| crystal | symmetry | system | functional | result |
|---|---|---|---|---|
| Os1 Ta1 W2 | P4/nmm | (001) face, slab: large | r²SCAN | r²SCAN adsorption energy of H2O -0.78 eV; r²SCAN adsorption energy of NH3 -1.27 eV; adsorption energy of H2O relative to that of NH3 at the r²SCAN level 0.49 eV |
| Ag1 Hf5 Sn3 | P63/mcm | (10-10) face, slab: large | r²SCAN | r²SCAN adsorption energy of H2O -0.94 eV; r²SCAN adsorption energy of NH3 -1.21 eV; adsorption energy of H2O relative to that of NH3 at the r²SCAN level 0.27 eV |
| Ag8 Ba3 | Immm | (114) face | r²SCAN | r²SCAN adsorption energy of H2O -0.70 eV; r²SCAN adsorption energy of NH3 -0.65 eV; adsorption energy of H2O relative to that of NH3 at the r²SCAN level -0.040 eV |
| Cu2 P3 Ti2 | R-3m | (0001) face, slab: large | r²SCAN | r²SCAN adsorption energy of H2O -0.43 eV |
| Au2 Ni9 O13 | Cm | (001) face, slab: large | r²SCAN | r²SCAN adsorption energy of H2O -1.40 eV; r²SCAN adsorption energy of NH3 -2.03 eV; adsorption energy of H2O relative to that of NH3 at the r²SCAN level 0.63 eV |
| Co3Ni | P4/nmm | (104) surface, slab: large | r²SCAN | r²SCAN adsorption energy of H2O -0.40 eV; r²SCAN adsorption energy of NH3 -0.86 eV; adsorption energy of H2O relative to that of NH3 at the r²SCAN level 0.47 eV |
| Rh2 Sc1 Sn1 | I4/mmm | (112) face | r²SCAN | r²SCAN adsorption energy of H2O -0.94 eV; r²SCAN adsorption energy of NH3 -1.10 eV; adsorption energy of H2O relative to that of NH3 at the r²SCAN level 0.17 eV |
| Ta1 W7 | Im-3m | (110) face | r²SCAN | r²SCAN adsorption energy of H2O -0.87 eV; r²SCAN adsorption energy of NH3 -1.22 eV; adsorption energy of H2O relative to that of NH3 at the r²SCAN level 0.35 eV |
| B1 Co6 P3 Pt18 | P4/mmm | (001) face | r²SCAN | r²SCAN adsorption energy of H2O -0.60 eV; r²SCAN adsorption energy of NH3 -1.37 eV; adsorption energy of H2O relative to that of NH3 at the r²SCAN level 0.76 eV |
| ordered W0.5Mo0.5C | P-6m2 | (0001) face, slab: large | r²SCAN | r²SCAN adsorption energy of H2O -1.42 eV; r²SCAN adsorption energy of NH3 -1.88 eV; adsorption energy of H2O relative to that of NH3 at the r²SCAN level 0.45 eV |
| B2 Cd1 Ir5 Mg1 Ni1 | P2/m | (201) face, slab: large | r²SCAN | r²SCAN adsorption energy of H2O -1.02 eV; r²SCAN adsorption energy of NH3 -1.37 eV; adsorption energy of H2O relative to that of NH3 at the r²SCAN level 0.35 eV |